Computed values

Calculations on the reaction Si-O + H2 → Si-H + H-O of one molecule with one Si-O bond in organosilica glass (SiCOH) with equimolar CH3 and Si (model composition Si22C22O33H66) (in the product formed at one typical bond 1.64 Å long, which had 2 O and 2 C around the attacked silicon and 2 Si around the outgoing oxygen at 149° to the bond) with r2SCAN+rVV10 (remark: the glass is a bond-switching model) yield an interatomic distance from the attacked Si center to the leaving-group O of 3.60 Å, a Si–H distance (attacked atom to the molecule's attacking atom) of 1.49 Å, a distance between the attacking H of the molecule and the transferred H of 3.29 Å and an internuclear distance r from the migrating H to the leaving-group O of 0.97 Å.